UNiSi2 (Cmcm): calculated and measured properties

Net moment. Calculations give 0 μB/atom with r2SCAN. In the lab it is 0.28 μB (saturation moment per atom, CeNiSi2 type).